Relaxed structures from a DFT study of Ta(NtBu)(NEt2)3 adsorbed on chlorinated rutile TiO2(110), with 2.6 terminal Cl and 2.6 bridging Cl per nm²

They can include metastable forms and reference structures, such as a clean host or a free molecule. Learned potentials proposed many of the starting structures, and made any amorphous part.

A slab (C16Cl12H63N4O150TaTi72), relaxed in r2SCAN+rVV10 with the first 108 atoms held:
318
Lattice="17.7045 0 0 0 12.9648 0 0 0 35" pbc="T T F"
H 0.857 6.479 5
H 3.808 6.479 5
H 6.759 6.479 5
H 9.71 6.479 5
H 12.66 6.479 5
H 15.611 6.479 5
H 0.857 12.962 5
H 3.808 12.962 5
H 6.759 12.962 5
H 9.71 12.962 5
H 12.66 12.962 5
H 15.611 12.962 5
H 2.945 4.038 5.433
H 5.896 4.038 5.433
H 8.846 4.038 5.433
H 11.797 4.038 5.433
H 14.748 4.038 5.433
H 17.698 4.038 5.433
O 2.939 6.291 5.391
O 5.889 6.291 5.391
O 8.84 6.291 5.391
O 11.791 6.291 5.391
O 14.742 6.291 5.391
O 17.692 6.291 5.391
H 2.945 10.521 5.433
H 5.896 10.521 5.433
H 8.846 10.521 5.433
H 11.797 10.521 5.433
H 14.748 10.521 5.433
H 17.699 10.521 5.433
O 2.938 12.774 5.391
O 5.889 12.773 5.391
O 8.84 12.773 5.391
O 11.791 12.773 5.391
O 14.742 12.773 5.391
O 17.692 12.774 5.391
O 0 3.241 6.001
O 2.951 3.241 6.001
O 5.902 3.241 6.001
O 8.852 3.241 6.001
O 11.803 3.241 6.001
O 14.754 3.241 6.001
O 0 9.724 6.001
O 2.951 9.724 6.001
O 5.901 9.724 6.001
O 8.852 9.724 6.001
O 11.803 9.724 6.001
O 14.754 9.724 6.001
Ti 0 0 7.27
Ti 2.951 0 7.27
Ti 5.902 0 7.27
Ti 8.852 0 7.27
Ti 11.803 0 7.27
Ti 14.754 0 7.27
O 1.475 1.269 7.27
O 4.426 1.269 7.27
O 7.377 1.269 7.27
O 10.328 1.269 7.27
O 13.278 1.269 7.27
O 16.229 1.269 7.27
Ti 1.475 3.241 7.27
Ti 4.426 3.241 7.27
Ti 7.377 3.241 7.27
Ti 10.328 3.241 7.27
Ti 13.278 3.241 7.27
Ti 16.229 3.241 7.27
O 1.475 5.214 7.27
O 4.426 5.214 7.27
O 7.377 5.214 7.27
O 10.328 5.214 7.27
O 13.278 5.214 7.27
O 16.229 5.214 7.27
Ti 0 6.482 7.27
Ti 2.951 6.482 7.27
Ti 5.902 6.482 7.27
Ti 8.852 6.482 7.27
Ti 11.803 6.482 7.27
Ti 14.754 6.482 7.27
O 1.475 7.751 7.27
O 4.426 7.751 7.27
O 7.377 7.751 7.27
O 10.328 7.751 7.27
O 13.278 7.751 7.27
O 16.229 7.751 7.27
Ti 1.475 9.724 7.27
Ti 4.426 9.724 7.27
Ti 7.377 9.724 7.27
Ti 10.328 9.724 7.27
Ti 13.278 9.724 7.27
Ti 16.229 9.724 7.27
O 1.475 11.696 7.27
O 4.426 11.696 7.27
O 7.377 11.696 7.27
O 10.328 11.696 7.27
O 13.278 11.696 7.27
O 16.229 11.696 7.27
O 0 3.241 8.538
O 2.951 3.241 8.538
O 5.902 3.241 8.538
O 8.852 3.241 8.538
O 11.803 3.241 8.538
O 14.754 3.241 8.538
O 0 9.724 8.538
O 2.951 9.724 8.538
O 5.901 9.724 8.538
O 8.852 9.724 8.538
O 11.803 9.724 8.538
O 14.754 9.724 8.538
O 0.009 6.461 9.285
O 2.964 6.467 9.291
O 5.896 6.467 9.278
O 8.884 6.466 9.273
O 11.832 6.463 9.31
O 14.735 6.457 9.304
O 0.031 12.949 9.274
O 2.98 12.946 9.311
O 5.881 12.941 9.304
O 8.862 12.944 9.285
O 11.816 12.949 9.292
O 14.748 12.951 9.28
Ti 7.385 6.461 10.355
Ti 16.168 6.467 10.443
Ti 16.238 12.944 10.36
Ti 7.31 12.95 10.448
Ti 10.351 0 10.487
O 1.471 1.963 10.543
O 7.386 1.963 10.532
O 10.334 1.96 10.537
O 13.292 1.962 10.545
O 16.234 1.956 10.53
Ti 0.016 3.24 10.536
Ti 5.909 3.229 10.547
Ti 11.805 3.245 10.514
O 1.468 4.489 10.544
O 4.436 4.496 10.533
O 7.383 4.501 10.529
O 10.339 4.492 10.543
O 16.236 4.485 10.546
Ti 1.505 6.483 10.493
Ti 10.446 6.469 10.497
O 1.482 8.443 10.537
O 4.441 8.445 10.545
O 7.381 8.438 10.528
O 10.323 8.445 10.541
O 13.287 8.446 10.547
O 16.239 8.444 10.53
Ti 2.954 9.728 10.518
Ti 8.865 9.722 10.539
Ti 14.759 9.71 10.545
O 1.486 10.974 10.543
O 7.384 10.968 10.547
O 10.319 10.973 10.546
O 13.288 10.979 10.533
O 16.235 10.984 10.528
Ti 1.593 12.951 10.5
O 4.434 1.964 10.551
Ti 2.965 3.218 10.585
Ti 8.851 3.229 10.647
Ti 14.758 3.208 10.553
O 13.292 4.481 10.576
Ti 4.346 6.455 10.595
Ti 5.905 9.691 10.562
Ti 11.816 9.7 10.584
Ti 17.703 9.711 10.64
O 4.441 10.964 10.577
Ti 13.201 12.938 10.594
Ti 13.309 6.469 10.734
Ti 4.453 12.952 10.737
O 0.011 6.457 11.781
O 2.954 6.463 11.816
O 5.927 6.472 11.799
O 8.83 6.468 11.782
O 14.794 6.47 11.845
O 8.861 12.943 11.781
O 11.807 12.949 11.821
O 5.942 12.953 11.845
O 14.778 12.956 11.802
O 17.684 12.953 11.786
O 11.792 6.464 11.855
O 2.939 12.945 11.858
O 2.976 3.236 12.504
O 5.912 3.245 12.504
O 8.85 3.244 12.549
O 11.789 3.224 12.508
O 2.944 9.706 12.508
O 11.828 9.715 12.498
O 14.765 9.723 12.498
O 17.701 9.725 12.545
O 14.787 3.219 12.58
O 17.697 3.217 12.569
O 5.937 9.699 12.584
O 8.838 9.694 12.57
Ti 8.859 6.465 13.548
Ti 14.751 0.022 13.589
Ti 0.018 6.469 13.55
Ti 5.899 6.504 13.583
Ti 0.007 12.944 13.554
Ti 8.862 12.953 13.551
Ti 16.256 3.241 13.682
Ti 7.402 9.723 13.694
O 1.446 1.245 13.833
O 7.434 1.247 13.804
O 10.302 1.238 13.836
Ti 1.657 3.228 13.849
Ti 7.252 3.246 13.814
Ti 10.384 3.219 13.82
O 1.477 5.215 13.845
O 10.28 5.207 13.828
O 1.456 7.718 13.834
O 4.447 7.728 13.843
O 10.302 7.727 13.819
O 16.284 7.727 13.796
Ti 1.54 9.704 13.801
Ti 10.503 9.706 13.847
Ti 16.107 9.729 13.807
O 1.423 11.688 13.832
O 10.324 11.693 13.826
O 4.427 1.219 13.874
O 13.304 1.248 13.851
O 16.232 1.247 13.891
Ti 13.149 3.261 13.859
O 4.472 5.244 13.893
O 7.377 5.24 13.896
O 13.299 5.211 13.874
O 16.274 5.198 13.851
O 7.386 7.72 13.898
O 13.283 7.701 13.866
Ti 4.305 9.745 13.888
O 4.448 11.693 13.885
O 7.42 11.677 13.856
O 13.322 11.723 13.879
O 16.231 11.719 13.889
Ti 5.934 0.012 14.032
Ti 4.462 3.226 13.968
Ti 11.79 6.471 14.029
Ti 14.791 6.495 14.017
Ti 13.313 9.7 13.953
Ti 11.808 12.934 14.018
Ti 2.938 12.959 14.045
Ti 2.961 6.464 14.062
O 2.985 3.229 15.034
O 5.921 3.21 15.027
O 11.777 3.229 14.999
O 2.916 9.717 14.997
O 11.84 9.711 15.025
O 14.771 9.702 15.021
Cl 8.86 3.207 15.68
Cl 14.707 3.212 15.65
Cl 0.066 3.255 15.654
Cl 0.002 9.641 15.665
Cl 5.85 9.643 15.663
Cl 8.924 9.722 15.65
Cl 6.126 0.086 16.244
H 17.095 0.496 16.154
Cl 11.61 6.464 16.247
Cl 14.977 6.581 16.243
Cl 11.746 12.944 16.246
Cl 2.921 6.508 16.279
H 14.869 12.219 16.259
Cl 2.761 12.931 16.256
H 14.816 0.866 16.968
C 16.771 12.917 17.047
H 13.161 10.47 17.082
H 17.232 11.93 17.05
C 15.247 12.83 17.102
H 12.092 2.543 17.387
H 15.625 10.452 17.689
H 17.152 0.509 17.903
H 13.638 9.045 18.006
H 13.698 2.557 18.082
C 13.527 10.131 18.05
C 12.632 2.595 18.343
N 14.766 12.253 18.345
H 10.367 1.529 18.428
H 15.771 2.341 18.415
H 12.715 4.746 18.384
C 14.857 10.792 18.393
H 0.223 3.333 18.737
H 12.776 10.382 18.803
C 12.361 3.934 19.021
H 10.812 12.096 18.999
N 12.306 1.429 19.155
H 11.293 4.083 19.189
C 10.88 1.256 19.361
C 15.98 2.727 19.42
H 15.555 3.741 19.442
H 15.174 10.491 19.395
H 0.231 1.812 19.643
C 17.493 2.809 19.589
Ta 13.99 0.497 19.753
C 10.498 12.811 19.763
H 9.416 12.736 19.881
H 12.878 3.985 19.982
H 10.524 1.966 20.122
N 15.304 1.868 20.396
H 0.067 3.354 20.491
H 10.973 12.535 20.703
H 13.332 9.722 21.112
N 13.637 12.402 21.121
H 11.763 10.485 21.4
H 15.734 4.332 21.67
C 15.633 2.154 21.788
C 12.733 10.264 21.846
H 16.71 2.021 21.952
H 14.146 3.692 22.112
H 15.432 10.696 22.11
C 15.221 3.553 22.236
C 13.446 11.554 22.267
H 15.125 1.411 22.402
H 12.576 9.615 22.711
C 14.82 11.206 22.856
H 11.628 12.552 22.911
H 15.343 12.112 23.167
H 15.467 3.694 23.29
C 12.609 12.298 23.314
H 13.107 0.258 23.61
H 14.711 10.552 23.724
H 12.468 11.679 24.203

A slab (C16Cl12H63N4O150TaTi72), relaxed in r2SCAN+rVV10 with the first 108 atoms held:
318
Lattice="17.7045 0 0 0 12.9648 0 0 0 35" pbc="T T F"
H 0.857 6.479 5
H 3.808 6.479 5
H 6.759 6.479 5
H 9.71 6.479 5
H 12.66 6.479 5
H 15.611 6.479 5
H 0.857 12.962 5
H 3.808 12.962 5
H 6.759 12.962 5
H 9.71 12.962 5
H 12.66 12.962 5
H 15.611 12.962 5
H 2.945 4.038 5.433
H 5.896 4.038 5.433
H 8.846 4.038 5.433
H 11.797 4.038 5.433
H 14.748 4.038 5.433
H 17.698 4.038 5.433
O 2.939 6.291 5.391
O 5.889 6.291 5.391
O 8.84 6.291 5.391
O 11.791 6.291 5.391
O 14.742 6.291 5.391
O 17.692 6.291 5.391
H 2.945 10.521 5.433
H 5.896 10.521 5.433
H 8.846 10.521 5.433
H 11.797 10.521 5.433
H 14.748 10.521 5.433
H 17.699 10.521 5.433
O 2.938 12.774 5.391
O 5.889 12.773 5.391
O 8.84 12.773 5.391
O 11.791 12.773 5.391
O 14.742 12.773 5.391
O 17.692 12.774 5.391
O 0 3.241 6.001
O 2.951 3.241 6.001
O 5.902 3.241 6.001
O 8.852 3.241 6.001
O 11.803 3.241 6.001
O 14.754 3.241 6.001
O 0 9.724 6.001
O 2.951 9.724 6.001
O 5.901 9.724 6.001
O 8.852 9.724 6.001
O 11.803 9.724 6.001
O 14.754 9.724 6.001
Ti 0 0 7.27
Ti 2.951 0 7.27
Ti 5.902 0 7.27
Ti 8.852 0 7.27
Ti 11.803 0 7.27
Ti 14.754 0 7.27
O 1.475 1.269 7.27
O 4.426 1.269 7.27
O 7.377 1.269 7.27
O 10.328 1.269 7.27
O 13.278 1.269 7.27
O 16.229 1.269 7.27
Ti 1.475 3.241 7.27
Ti 4.426 3.241 7.27
Ti 7.377 3.241 7.27
Ti 10.328 3.241 7.27
Ti 13.278 3.241 7.27
Ti 16.229 3.241 7.27
O 1.475 5.214 7.27
O 4.426 5.214 7.27
O 7.377 5.214 7.27
O 10.328 5.214 7.27
O 13.278 5.214 7.27
O 16.229 5.214 7.27
Ti 0 6.482 7.27
Ti 2.951 6.482 7.27
Ti 5.902 6.482 7.27
Ti 8.852 6.482 7.27
Ti 11.803 6.482 7.27
Ti 14.754 6.482 7.27
O 1.475 7.751 7.27
O 4.426 7.751 7.27
O 7.377 7.751 7.27
O 10.328 7.751 7.27
O 13.278 7.751 7.27
O 16.229 7.751 7.27
Ti 1.475 9.724 7.27
Ti 4.426 9.724 7.27
Ti 7.377 9.724 7.27
Ti 10.328 9.724 7.27
Ti 13.278 9.724 7.27
Ti 16.229 9.724 7.27
O 1.475 11.696 7.27
O 4.426 11.696 7.27
O 7.377 11.696 7.27
O 10.328 11.696 7.27
O 13.278 11.696 7.27
O 16.229 11.696 7.27
O 0 3.241 8.538
O 2.951 3.241 8.538
O 5.902 3.241 8.538
O 8.852 3.241 8.538
O 11.803 3.241 8.538
O 14.754 3.241 8.538
O 0 9.724 8.538
O 2.951 9.724 8.538
O 5.901 9.724 8.538
O 8.852 9.724 8.538
O 11.803 9.724 8.538
O 14.754 9.724 8.538
O 0.009 6.46 9.29
O 2.966 6.465 9.297
O 5.892 6.468 9.283
O 8.885 6.466 9.277
O 11.834 6.462 9.315
O 14.733 6.457 9.309
O 0.011 12.948 9.29
O 2.969 12.945 9.302
O 5.902 12.94 9.301
O 8.863 12.944 9.299
O 11.819 12.95 9.305
O 14.755 12.951 9.304
Ti 7.385 6.465 10.352
Ti 16.165 6.47 10.445
Ti 16.203 12.947 10.424
Ti 1.524 12.952 10.42
O 1.476 1.954 10.541
O 4.431 1.957 10.536
O 7.385 1.958 10.534
O 10.332 1.958 10.543
O 13.292 1.96 10.548
O 16.235 1.954 10.541
Ti 0.012 3.244 10.531
Ti 5.908 3.241 10.544
Ti 11.804 3.244 10.514
O 1.468 4.486 10.545
O 4.437 4.494 10.538
O 7.38 4.499 10.528
O 10.336 4.49 10.548
Ti 1.502 6.481 10.489
Ti 10.446 6.468 10.498
O 1.484 8.446 10.533
O 7.379 8.441 10.53
O 10.322 8.448 10.548
O 13.286 8.449 10.549
O 16.241 8.447 10.533
Ti 2.954 9.73 10.511
Ti 5.908 9.691 10.546
Ti 8.87 9.723 10.53
Ti 14.757 9.714 10.537
O 1.49 10.985 10.542
O 7.384 10.972 10.548
O 13.289 10.983 10.537
O 16.238 10.988 10.544
Ti 7.353 12.954 10.493
Ti 10.363 12.962 10.49
Ti 2.963 3.215 10.576
Ti 8.851 3.226 10.638
Ti 14.753 3.211 10.552
O 13.293 4.48 10.579
O 16.239 4.483 10.551
Ti 4.346 6.46 10.595
O 4.442 8.447 10.55
Ti -0.001 9.706 10.634
Ti 11.818 9.699 10.584
O 4.437 10.972 10.56
O 10.318 10.976 10.55
Ti 13.203 12.941 10.612
Ti 4.529 12.954 10.616
Ti 13.307 6.47 10.736
O 0.013 6.457 11.783
O 2.954 6.464 11.824
O 5.93 6.468 11.8
O 8.827 6.469 11.783
O 14.794 6.472 11.848
O 2.958 12.946 11.832
O 8.851 12.941 11.803
O 11.804 12.949 11.837
O 0.009 12.961 11.824
O 5.92 12.951 11.834
O 14.773 12.959 11.837
O 11.792 6.465 11.858
O 2.977 3.232 12.503
O 5.912 3.233 12.508
O 11.792 3.22 12.508
O 0.013 9.721 12.543
O 2.944 9.709 12.505
O 11.829 9.725 12.506
O 14.755 9.722 12.498
O 8.834 3.233 12.55
O 14.784 3.21 12.583
O 17.703 3.207 12.572
O 5.936 9.714 12.583
O 8.834 9.71 12.574
Ti 0.012 6.465 13.549
Ti 8.862 6.468 13.546
Ti 14.761 0.017 13.645
Ti 5.903 6.498 13.58
Ti 0.02 12.943 13.61
Ti 2.962 12.949 13.636
Ti 8.857 12.95 13.58
Ti 16.256 3.241 13.68
Ti 7.4 9.717 13.693
O 1.505 1.236 13.842
O 10.284 1.239 13.83
Ti 1.659 3.221 13.85
Ti 7.251 3.249 13.822
Ti 10.384 3.228 13.803
O 1.48 5.215 13.844
O 10.277 5.208 13.819
O 16.273 5.196 13.844
O 1.454 7.715 13.839
O 4.449 7.726 13.828
O 10.3 7.729 13.82
O 16.288 7.727 13.79
Ti 1.535 9.7 13.816
Ti 16.108 9.713 13.785
O 1.483 11.691 13.832
O 10.313 11.698 13.844
O 16.255 11.706 13.845
O 4.41 1.217 13.886
O 7.406 1.23 13.862
O 13.301 1.244 13.864
O 16.253 1.238 13.903
Ti 13.152 3.261 13.882
O 4.471 5.243 13.89
O 7.374 5.24 13.899
O 13.299 5.213 13.875
O 7.384 7.722 13.89
O 13.281 7.704 13.873
Ti 4.301 9.715 13.869
Ti 10.506 9.708 13.851
O 4.422 11.692 13.905
O 7.394 11.686 13.906
O 13.316 11.73 13.913
Ti 4.461 3.237 13.968
Ti 2.952 6.459 14.037
Ti 11.791 6.475 14.034
Ti 14.784 6.491 14.016
Ti 13.315 9.707 13.97
Ti 11.803 12.949 14.031
Ti 5.919 0.004 14.094
O 2.986 3.239 15.038
O 5.913 3.217 15.033
O 11.764 3.232 14.994
O 2.925 9.687 14.995
O 11.837 9.712 15.035
O 14.784 9.704 15.017
Cl 0.051 3.253 15.63
Cl 8.855 3.215 15.671
Cl 14.695 3.204 15.658
Cl 5.855 9.619 15.65
Cl 0.001 9.688 15.656
Cl 8.921 9.714 15.653
H 14.409 0.075 16.201
Cl 11.614 6.445 16.245
Cl 14.993 6.588 16.235
H 15.882 12.001 16.165
Cl 5.932 0.08 16.314
Cl 11.674 0.05 16.259
Cl 2.932 6.522 16.274
H 16.027 0.776 16.508
C 15.404 12.856 16.637
Cl 1.336 12.938 16.702
H 3.4 10.85 17.09
H 2.488 2.77 17.548
H 14.836 10.446 17.731
H 1.548 4.225 17.902
H 3.651 9.281 17.863
H 13.38 11.434 17.894
C 3.722 10.36 18.008
H 1.434 8.676 18.133
C 15.23 12.542 18.134
H 4.766 10.614 18.192
H 0.149 2.245 18.284
C 2.001 3.337 18.343
H 16.753 9.415 18.331
C 14.387 11.271 18.284
H 13.575 0.959 18.383
H 15.165 1.659 18.74
N 16.547 12.344 18.659
C 14.551 0.76 18.832
C 0.921 2.488 19.017
C 1.068 9.17 19.044
N 1.438 10.57 19.022
Ta 0.59 12.357 19.047
H 2.761 3.67 19.051
H 17.048 7.893 19.18
C 17.278 8.96 19.169
C 2.866 10.817 19.176
H 14.31 10.985 19.334
H 3.027 11.908 19.292
N 1.418 1.243 19.574
H 0.436 3.084 19.806
H 14.403 0.543 19.892
H 1.592 8.684 19.885
H 3.415 1.73 19.98
H 16.893 9.413 20.086
H 3.233 10.36 20.11
C 2.513 1.391 20.512
H 2.75 0.405 20.922
H 16.527 0.729 20.991
N 0.272 12.227 21.115
H 2.126 3.376 21.329
H 15.388 11.478 21.275
H 1.869 10.979 21.515
C 16.884 0 21.718
C 2.235 2.347 21.671
C 0.979 11.348 22.024
C 15.728 12.054 22.136
H 1.319 2.062 22.192
H 0.357 10.454 22.203
H 3.063 2.318 22.382
H 14.897 12.655 22.508
H 17.237 0.56 22.594
H 16.024 11.361 22.925
H 1.946 12.863 23.245
C 1.372 11.944 23.374
H 1.996 11.227 23.91
H 0.509 12.164 24.001

A slab (C16Cl12H63N4O150TaTi72), relaxed in r2SCAN+rVV10 with the first 108 atoms held:
318
Lattice="17.7045 0 0 0 12.9648 0 0 0 35" pbc="T T F"
H 0.857 6.479 5
H 3.808 6.479 5
H 6.759 6.479 5
H 9.71 6.479 5
H 12.66 6.479 5
H 15.611 6.479 5
H 0.857 12.962 5
H 3.808 12.962 5
H 6.759 12.962 5
H 9.71 12.962 5
H 12.66 12.962 5
H 15.611 12.962 5
H 2.945 4.038 5.433
H 5.896 4.038 5.433
H 8.846 4.038 5.433
H 11.797 4.038 5.433
H 14.748 4.038 5.433
H 17.698 4.038 5.433
O 2.939 6.291 5.391
O 5.889 6.291 5.391
O 8.84 6.291 5.391
O 11.791 6.291 5.391
O 14.742 6.291 5.391
O 17.692 6.291 5.391
H 2.945 10.521 5.433
H 5.896 10.521 5.433
H 8.846 10.521 5.433
H 11.797 10.521 5.433
H 14.748 10.521 5.433
H 17.699 10.521 5.433
O 2.938 12.774 5.391
O 5.889 12.773 5.391
O 8.84 12.773 5.391
O 11.791 12.773 5.391
O 14.742 12.773 5.391
O 17.692 12.774 5.391
O 0 3.241 6.001
O 2.951 3.241 6.001
O 5.902 3.241 6.001
O 8.852 3.241 6.001
O 11.803 3.241 6.001
O 14.754 3.241 6.001
O 0 9.724 6.001
O 2.951 9.724 6.001
O 5.901 9.724 6.001
O 8.852 9.724 6.001
O 11.803 9.724 6.001
O 14.754 9.724 6.001
Ti 0 0 7.27
Ti 2.951 0 7.27
Ti 5.902 0 7.27
Ti 8.852 0 7.27
Ti 11.803 0 7.27
Ti 14.754 0 7.27
O 1.475 1.269 7.27
O 4.426 1.269 7.27
O 7.377 1.269 7.27
O 10.328 1.269 7.27
O 13.278 1.269 7.27
O 16.229 1.269 7.27
Ti 1.475 3.241 7.27
Ti 4.426 3.241 7.27
Ti 7.377 3.241 7.27
Ti 10.328 3.241 7.27
Ti 13.278 3.241 7.27
Ti 16.229 3.241 7.27
O 1.475 5.214 7.27
O 4.426 5.214 7.27
O 7.377 5.214 7.27
O 10.328 5.214 7.27
O 13.278 5.214 7.27
O 16.229 5.214 7.27
Ti 0 6.482 7.27
Ti 2.951 6.482 7.27
Ti 5.902 6.482 7.27
Ti 8.852 6.482 7.27
Ti 11.803 6.482 7.27
Ti 14.754 6.482 7.27
O 1.475 7.751 7.27
O 4.426 7.751 7.27
O 7.377 7.751 7.27
O 10.328 7.751 7.27
O 13.278 7.751 7.27
O 16.229 7.751 7.27
Ti 1.475 9.724 7.27
Ti 4.426 9.724 7.27
Ti 7.377 9.724 7.27
Ti 10.328 9.724 7.27
Ti 13.278 9.724 7.27
Ti 16.229 9.724 7.27
O 1.475 11.696 7.27
O 4.426 11.696 7.27
O 7.377 11.696 7.27
O 10.328 11.696 7.27
O 13.278 11.696 7.27
O 16.229 11.696 7.27
O 0 3.241 8.538
O 2.951 3.241 8.538
O 5.902 3.241 8.538
O 8.852 3.241 8.538
O 11.803 3.241 8.538
O 14.754 3.241 8.538
O 0 9.724 8.538
O 2.951 9.724 8.538
O 5.901 9.724 8.538
O 8.852 9.724 8.538
O 11.803 9.724 8.538
O 14.754 9.724 8.538
O 0.009 6.461 9.288
O 2.963 6.466 9.295
O 5.893 6.468 9.282
O 8.882 6.465 9.273
O 11.835 6.463 9.311
O 14.734 6.457 9.306
O 0.032 12.949 9.274
O 2.98 12.946 9.312
O 5.882 12.94 9.307
O 8.86 12.943 9.287
O 11.815 12.949 9.293
O 14.747 12.951 9.279
Ti 7.384 6.463 10.356
Ti 16.163 6.47 10.449
Ti 16.236 12.946 10.353
Ti 7.317 12.951 10.444
O 1.471 1.963 10.543
O 4.433 1.964 10.548
O 7.385 1.962 10.53
O 10.334 1.96 10.536
O 13.292 1.962 10.545
O 16.233 1.956 10.529
Ti 0.013 3.24 10.536
Ti 5.907 3.231 10.544
Ti 11.806 3.243 10.518
O 1.467 4.49 10.546
O 4.435 4.497 10.534
O 7.382 4.501 10.531
O 10.338 4.492 10.544
O 16.236 4.485 10.548
Ti 1.498 6.48 10.487
Ti 10.446 6.466 10.495
O 1.482 8.443 10.538
O 4.439 8.445 10.546
O 7.38 8.439 10.529
O 10.324 8.446 10.541
O 16.238 8.445 10.532
Ti 2.953 9.726 10.512
Ti 8.867 9.721 10.534
Ti 14.759 9.714 10.544
O 1.486 10.975 10.543
O 7.383 10.968 10.548
O 10.319 10.972 10.544
O 13.288 10.979 10.532
O 16.235 10.984 10.527
Ti 1.594 12.949 10.497
Ti 10.356 12.962 10.495
Ti 2.964 3.216 10.578
Ti 8.851 3.226 10.639
Ti 14.756 3.211 10.554
O 13.293 4.481 10.577
Ti 4.348 6.457 10.598
O 13.287 8.446 10.55
Ti 5.905 9.694 10.556
Ti 11.816 9.698 10.585
Ti 17.702 9.711 10.64
O 4.44 10.964 10.576
Ti 13.196 12.938 10.595
Ti 13.307 6.47 10.737
Ti 4.457 12.952 10.735
O 0.009 6.456 11.784
O 2.954 6.465 11.826
O 5.923 6.474 11.804
O 8.834 6.475 11.776
O 14.794 6.47 11.849
O 8.863 12.941 11.786
O 11.805 12.946 11.818
O 5.941 12.953 11.849
O 14.779 12.955 11.798
O 17.681 12.953 11.782
O 11.792 6.462 11.856
O 2.941 12.946 11.858
O 2.976 3.236 12.501
O 5.907 3.236 12.501
O 8.849 3.233 12.545
O 11.793 3.223 12.509
O 2.939 9.707 12.507
O 11.828 9.72 12.503
O 14.761 9.728 12.501
O 17.7 9.726 12.545
O 14.788 3.217 12.583
O 17.692 3.214 12.572
O 5.935 9.702 12.581
O 8.844 9.702 12.568
Ti 8.86 6.467 13.54
Ti 0.004 12.949 13.546
Ti 14.751 0.021 13.581
Ti 0.011 6.469 13.553
Ti 5.907 6.499 13.592
Ti 8.869 12.951 13.555
Ti 16.25 3.241 13.689
Ti 7.405 9.723 13.685
O 1.452 1.244 13.822
O 7.432 1.244 13.804
O 10.305 1.237 13.847
O 13.297 1.247 13.842
Ti 1.655 3.229 13.84
Ti 7.254 3.242 13.803
Ti 10.386 3.223 13.807
O 1.474 5.214 13.844
O 10.276 5.207 13.82
O 1.447 7.723 13.833
O 4.451 7.732 13.842
O 10.304 7.727 13.819
O 16.285 7.728 13.805
Ti 1.533 9.703 13.805
Ti 16.101 9.728 13.807
O 1.426 11.691 13.823
O 4.427 1.217 13.875
O 16.236 1.238 13.897
Ti 13.152 3.262 13.884
O 4.468 5.244 13.895
O 7.38 5.23 13.851
O 13.301 5.21 13.885
O 16.273 5.193 13.862
O 7.386 7.724 13.88
O 13.279 7.7 13.876
Ti 4.299 9.741 13.87
Ti 10.506 9.712 13.851
O 4.446 11.693 13.877
O 7.423 11.678 13.857
O 10.328 11.698 13.853
O 13.322 11.727 13.894
O 16.227 11.723 13.892
Ti 5.935 0.008 14.016
Ti 4.461 3.221 13.961
Ti 2.962 6.464 14.019
Ti 11.786 6.475 14.036
Ti 14.784 6.494 14.03
Ti 13.311 9.709 13.966
Ti 2.935 12.953 14.026
Ti 11.813 12.948 14.066
O 2.985 3.226 15.03
O 5.918 3.217 15.025
O 11.768 3.236 14.998
O 2.918 9.714 14.997
O 11.837 9.71 15.034
O 14.772 9.693 15.023
Cl 8.916 9.7 15.649
Cl 0.07 3.219 15.651
Cl 8.849 3.214 15.666
Cl 14.702 3.16 15.662
Cl -0.001 9.702 15.666
Cl 5.851 9.675 15.654
Cl 6.125 0.085 16.243
Cl 14.98 6.569 16.249
Cl 11.784 0.027 16.283
H 7.891 6.187 16.336
Cl 11.589 6.444 16.253
Cl 2.903 6.532 16.256
Cl 2.75 12.923 16.256
H 6.322 7.029 16.445
H 6.405 5.239 16.54
C 6.903 6.174 16.808
H 4.187 4.233 17.455
H 3.227 9.283 17.58
H 2.656 3.402 17.667
H 4.535 1.844 18.017
H 0.956 7.99 18.027
H 0.672 4.263 18.106
H 4.838 8.839 18.107
C 3.55 3.751 18.197
H 8.815 7.578 18.206
C 7.079 6.277 18.328
H 7.271 8.44 18.306
H 8.86 5.035 18.351
H 1.143 9.695 18.426
C 3.866 9.171 18.467
H 4.466 11.232 18.482
H 7.349 4.14 18.577
C 7.825 7.572 18.669
C 4.289 2.561 18.803
C 7.875 5.064 18.822
H 0.662 5.873 18.816
C 0.961 8.707 18.849
C 0.681 4.808 19.049
N 5.788 6.293 18.957
N 3.171 4.744 19.197
C 4.008 10.517 19.167
H 5.216 2.893 19.274
N 3.346 8.106 19.317
H 17.677 8.718 19.31
H 3.042 10.928 19.469
H 3.683 2.048 19.552
H 17.476 4.553 19.595
Ta 4.226 6.365 19.772
H 7.945 7.665 19.75
C 1.914 4.455 19.877
H 8.008 5.114 19.905
C 2.02 8.344 19.882
H 4.64 10.427 20.053
H 1.887 3.393 20.154
H 1.703 7.432 20.41
H 2.068 9.132 20.648
H 1.884 5.009 20.826
H 6.047 3.938 21.507
N 4.649 6.29 21.73
H 6.733 6.31 21.676
H 2.625 6.472 22.245
C 5.936 5.933 22.32
C 6.086 4.424 22.483
H 3.652 8.725 22.512
C 3.612 6.576 22.713
H 7.039 4.179 22.955
H 5.283 4.014 23.1
H 6.044 6.425 23.294
C 3.724 7.978 23.305
H 3.643 5.822 23.512
H 4.678 8.118 23.813
H 2.925 8.156 24.028
